Compound & Space group & Case & Functional & Result \\
\hline
BaAg2Al & R-3m & - & DFT-LDA & electronic DOS in a window of about ±0.2 eV centered on the Fermi energy 0.546 states/eV per atom; avg. Fermi velocity vF 5.775 10⁵ m/s \\
cubic perovskite BaNbO₃ & - & 10 GPa & GGA-PBEsol & electronic DOS in a window of about ±0.2 eV centered on the Fermi energy 0.227 states/eV per atom; Voigt–Reuss–Hill shear modulus 109.1 GPa; Hill Young's modulus EH 282.9 GPa; elastic constant C11 436.0 GPa; elastic constant C12 129.6 GPa; elastic constant C44 86.67 GPa \\
LaV₂Si₂C & P4/mmm & - & rVV10 & electronic DOS in a window of about ±0.2 eV centered on the Fermi energy 0.650 states/eV per atom \\
Co2PtNi & I4/mmm & - & r²SCAN & electronic DOS in a window of about ±0.2 eV centered on the Fermi energy 0.711 states/eV per atom; avg. Fermi velocity vF 4.415 10⁵ m/s; degree of spin polarisation around EF -61.19 %; largest on-site spin moment 2.071 μ_B \\
Ti2Ru2C3N & Cmmm & - & AM05 & electronic DOS in a window of about ±0.2 eV centered on the Fermi energy 0.656 states/eV per atom \\
ordered W₃Ge₀.₅Si₀.₅ & Pm3̄ & - & r²SCAN+SOC & electronic DOS in a window of about ±0.2 eV centered on the Fermi energy 0.432 states/eV per atom \\
Mn₃FeRh₂ & P4/mmm & - & LAK & electronic DOS in a window of about ±0.2 eV centered on the Fermi energy 0.930 states/eV per atom; degree of spin polarisation around EF 4.99 %; largest on-site spin moment 3.774 μ_B \\
Zn & C2/m & - & HISS & electronic DOS in a window of about ±0.2 eV centered on the Fermi energy 0.142 states/eV per atom; E − E_hcp 15.95 meV/atom \\